DFT results

DFT-r2SCAN gives Ba2MgCuZn2 (space group Ibam) a Ba 5d PDOS at E_F (states/eV/Ba atom) of 1.20, a Cu 3d PDOS at E_F (states/eV/Cu atom) of 0.093 and a Zn 3d PDOS at E_F (states/eV/Zn atom) of 0.006. DFT-r2SCAN predicts that La6Ir4Pd (space group I-42m) has a La 5d PDOS at E_F (states/eV/La atom) of 0.60, a La 4f PDOS at E_F (states/eV/La atom) of 0.057, an Ir 5d PDOS at E_F (states/eV/Ir atom) of 0.18 and a Pd 4d PDOS at E_F (states/eV/Pd atom) of 0.11. DFT-r2SCAN gives Yb2IrGe2 (space group C2/m) an Yb 5d PDOS at E_F (states/eV/Yb atom) of 0.32, an Yb 4f PDOS at E_F (states/eV/Yb atom) of 3.08, an Ir 5d PDOS at E_F (states/eV/Ir atom) of 0.52, a Ge 4s PDOS at E_F (states/eV/Ge atom) of 0.019 and a Ge 4p PDOS at E_F (states/eV/Ge atom) of 0.32. r²SCAN+rVV10 predicts that CaGa2Sb2 (space group R-3m) has a Ca 3d PDOS at E_F (states/eV/Ca atom) of 0.019, a Ga 4s PDOS at E_F (states/eV/Ga atom) of 0.027, a Ga 4p PDOS at E_F (states/eV/Ga atom) of 0.006, a Sb 5s PDOS at E_F (states/eV/Sb atom) of 0.003 and a Sb 5p PDOS at E_F (states/eV/Sb atom) of 0.031. r²SCAN+rVV10 gives MnSn3Se4 (space group Cmmm) a Mn 3d PDOS at E_F (states/eV/Mn atom) of 0.002, a Sn 5s PDOS at E_F (states/eV/Sn atom) of 0.001, a Sn 5p PDOS at E_F (states/eV/Sn atom) of 0.006 and a Se 4p PDOS at E_F (states/eV/Se atom) of 0.001. DFT-r2SCAN predicts that Ag5S2F (space group Cm) has an Ag 4d PDOS at E_F (states/eV/Ag atom) of 0.036, a S 3p PDOS at E_F (states/eV/S atom) of 0.18 and a F 2p PDOS at E_F (states/eV/F atom) of 0.006. r²SCAN+rVV10 predicts that BiPt2Te2 (space group P6_3/mmc) has a Bi 6s PDOS at E_F (states/eV/Bi atom) of 0.052, a Bi 6p PDOS at E_F (states/eV/Bi atom) of 0.20, a Pt 5d PDOS at E_F (states/eV/Pt atom) of 0.32, a Te 5s PDOS at E_F (states/eV/Te atom) of 0.022 and a Te 5p PDOS at E_F (states/eV/Te atom) of 0.51. DFT-r2SCAN gives Y4RhSb (space group P2_1/m) an Y 4d PDOS at E_F (states/eV/Y atom) of 0.91, a Rh 4d PDOS at E_F (states/eV/Rh atom) of 0.19, a Sb 5s PDOS at E_F (states/eV/Sb atom) of 0.024 and a Sb 5p PDOS at E_F (states/eV/Sb atom) of 0.14.